DFT results

Within r2SCAN+D3(BJ), Sc substituting for Hf (next to 3 Se and 3 Te) in Hf3TiSe4Te4 (P3m1) (1 in 9) is found to have a substitution energy of -0.52 eV.
Within DFT (LDA), In incorporated on the Au sublattice in Y5Rh2Au (Fmmm) (1 in 4) (remark: doubtful: it includes the strain energy of another functional's geometry) is found to have a substitution energy of 0.62 eV.
Within TM, Si incorporated on the Al sublattice in Ti4Al3 (Cmmm) (1 in 12) (remark: doubtful: it includes the strain energy of another functional's geometry) is found to have a substitution energy of -0.81 eV.
Within DFT (PBEsol), Mn incorporated on the Mg sublattice (8-fold site) in Mg4Sc5Au (P4/mmm) (1 in 16) is found to have a substitution energy of 0.10 eV.
Sb incorporated on the P sublattice (site 3 of 3) in ordered Ga0.6Al0.4P (C2) (1 in 15) was studied in DFT (r2SCAN), where its substitution energy equals 1.13 eV.
Nb incorporated on the Si sublattice in β1-trinickel silicide (1 in 8) was studied in hybrid DFT (HSE06) (remark: doubtful: it includes the strain energy of another functional's geometry), where its substitution energy equals 0.87 eV.
Within DFT (r2SCAN), In incorporated on the Sn sublattice (site 3 of 4) in La3Ru2Sn7 (P2/m) (1 in 14) is found to have a substitution energy of 0.21 eV.
Within rMS-RPBEl, Pt incorporated on the Ag sublattice in Ca2AgSi3 (Fmmm) (1 in 4) (remark: doubtful: it includes the strain energy of another functional's geometry) is found to have a substitution energy of -1.73 eV.
Al incorporated on the Cd sublattice in ordered Cd0.25Zn0.75S0.75Se0.25 (Pma2) (1 in 4) was studied in DFT (PBEsol) (remark: doubtful), where its substitution energy equals 0.38 eV.
Hf incorporated on the Sc sublattice (site 1 of 2) in CaSc4Se5 (C2/m) (1 in 12) was studied in r2SCAN+SOC (remark: doubtful: it includes the strain energy of another functional's geometry), where its substitution energy equals 1.86 eV.
S incorporated on the I sublattice (site 3 of 6) in rhenium(III) iodide (P21/m) (1 in 18) was studied in DFT (LDA) (remark: doubtful: it includes the strain energy of another functional's geometry), where its substitution energy equals 0.73 eV.
Pb incorporated on the In sublattice (site 1 of 6) in ordered In0.75Al0.25N (P3m1) (1 in 18) was studied in PET-OMat-S (machine-learned potential), where its substitution energy equals 1.79 eV.
Within hybrid DFT (HSE06), Se incorporated on the As sublattice in ordered LaAs0.5Sb0.5 (R-3m) (1 in 7) (remark: doubtful: it includes the strain energy of another functional's geometry) is found to have a substitution energy of -1.26 eV.
Within r2SCAN+SOC, La incorporated on the Ca sublattice in CaC6 (P63/mmc) (1 in 8) (remark: doubtful) is found to have a substitution energy of -0.38 eV.
Within DFT (r2SCAN), Hf incorporated on the Nb sublattice in Nb4Mo5 (I4/mmm) (1 in 12) is found to have a substitution energy of 0.32 eV.
Na incorporated on the Sr sublattice in Sr2RuZnO6 (C2/m) (1 in 8) was studied in DFT (PBEsol) (remark: doubtful: two programs disagree under PBEsol), where its substitution energy equals 3.99 eV.
Within optB88-vdW, Si substituting for Sb (next to 3 Ag) in Ba2AgAuSb2 (P-6m2) (1 in 8) is found to have a substitution energy of 1.50 eV.
Within DFT (PBEsol), In substituting for Ta (3-fold site) in Ba5Ta4O15 (P-3m1) (1 in 4) is found to have a substitution energy of 9.22 eV.
Zn incorporated on the Mg sublattice in MgScCo4B4 (P4/mmm) (1 in 4) was studied in r2SCAN+rVV10, where its substitution energy equals 0.77 eV.
Mn incorporated on the Al sublattice in purple plague (AuAl2) (1 in 16) was studied in DFT (PBEsol), where its substitution energy equals 1.41 eV.
Zr incorporated on the Sc sublattice (4-fold site) in Sc5Si2Sb (Fmmm) (1 in 20) was studied in hybrid DFT (HSE06), where its substitution energy equals -0.04 eV.
Within hybrid DFT (HSE06), Fe incorporated on the W sublattice in tungsten diphosphide (Cmc21) (1 in 12) is found to have a substitution energy of 1.51 eV.
Within DFT (r2SCAN), Li substituting for Cu in Ca2Pt3Cu (R-3m) (1 in 4) is found to have a substitution energy of -0.23 eV.
Within SOGGA11, vanadium incorporated on the W sublattice (next to 6 Se) in ordered W0.75Mo0.25Se0.75Te1.25 (P3m1) (1 in 9) (remark: doubtful: it includes the strain energy of another functional's geometry) is found to have a substitution energy of -0.46 eV.